Computed values

triclinic RhHf7P16O56 (No. 1)
functional: r2SCAN
bulk modulus B: 26 GPa

tetragonal Sn2TiO6 (No. 136)
functional: r2SCAN+rVV10
bulk modulus B: 222 GPa